crystal, symmetry, theory, result
MgCd2ZnSe4, "P-42m, #111", PET-MAD-S 1.6 (machine-learned potential), C44 27.21 GPa; isotropic Poisson ratio (VRH) 0.333; polycrystalline longitudinal sound velocity 3.941 km s⁻¹; transverse elastic wave velocity in the polycrystal 1.973 km s⁻¹; Debye temperature from elastic wave velocities 220.9 K
Y5CoLi4, "P4/mmm, #123", PET-OMat-S (machine-learned potential), C44 24.04 GPa; isotropic Poisson ratio (VRH) 0.291; polycrystalline longitudinal sound velocity 4.046 km s⁻¹; transverse elastic wave velocity in the polycrystal 2.198 km s⁻¹; Debye temperature from elastic wave velocities 252.9 K
Co4Cu, "R-3m, #166", MACE-MPA-0 (machine-learned potential), C44 74.07 GPa; isotropic Poisson ratio (VRH) 0.295; polycrystalline longitudinal sound velocity 5.841 km s⁻¹; transverse elastic wave velocity in the polycrystal 3.149 km s⁻¹; Debye temperature from elastic wave velocities 469.1 K
CrPt4Ag3, "I4/mmm, #139", MACE-MPA-0 (machine-learned potential), C44 66.59 GPa; isotropic Poisson ratio (VRH) 0.331; polycrystalline longitudinal sound velocity 3.884 km s⁻¹; transverse elastic wave velocity in the polycrystal 1.952 km s⁻¹; Debye temperature from elastic wave velocities 258.1 K
NbIrGa5, "P4/mmm, #123", PET-OMat-S (machine-learned potential), C44 49.65 GPa; isotropic Poisson ratio (VRH) 0.349; polycrystalline longitudinal sound velocity 4.391 km s⁻¹; transverse elastic wave velocity in the polycrystal 2.117 km s⁻¹; Debye temperature from elastic wave velocities 276.0 K
InSbS2, "P4/mmm, #123", MACE-MPA-0 (machine-learned potential), C44 4.10 GPa; isotropic Poisson ratio (VRH) 0.402; polycrystalline longitudinal sound velocity 3.706 km s⁻¹; transverse elastic wave velocity in the polycrystal 1.503 km s⁻¹; Debye temperature from elastic wave velocities 176.5 K
Hf5CoZn4, "P4/mmm, #123", PET-OMat-S (machine-learned potential), C44 33.97 GPa; isotropic Poisson ratio (VRH) 0.373; polycrystalline longitudinal sound velocity 3.793 km s⁻¹; transverse elastic wave velocity in the polycrystal 1.706 km s⁻¹; Debye temperature from elastic wave velocities 220.6 K
Pt2Ga, P63/mmc, PET-OMat-S (machine-learned potential), C44 33.09 GPa; isotropic Poisson ratio (VRH) 0.429; polycrystalline longitudinal sound velocity 3.763 km s⁻¹; transverse elastic wave velocity in the polycrystal 1.329 km s⁻¹; Debye temperature from elastic wave velocities 180.8 K
Y2SnC, "P63/mmc, #194", PET-OMat-S (machine-learned potential), C44 40.47 GPa; isotropic Poisson ratio (VRH) 0.232; polycrystalline longitudinal sound velocity 4.921 km s⁻¹; transverse elastic wave velocity in the polycrystal 2.908 km s⁻¹; Debye temperature from elastic wave velocities 339.3 K
Cs2NiTeO6, "P-3m1, #164", PET-OMAD-S (machine-learned potential), C44 4.63 GPa; isotropic Poisson ratio (VRH) 0.307
Be2SnGeAs4, "I-4, #82", MACE-MPA-0 (machine-learned potential), C44 44.76 GPa; isotropic Poisson ratio (VRH) 0.267; polycrystalline longitudinal sound velocity 4.778 km s⁻¹; transverse elastic wave velocity in the polycrystal 2.695 km s⁻¹; Debye temperature from elastic wave velocities 321.1 K
W7Rh6, "R-3m, #166", SevenNet-0 (machine-learned potential), C44 30.35 GPa; isotropic Poisson ratio (VRH) 0.411; polycrystalline longitudinal sound velocity 5.312 km s⁻¹; transverse elastic wave velocity in the polycrystal 2.062 km s⁻¹; Debye temperature from elastic wave velocities 278.3 K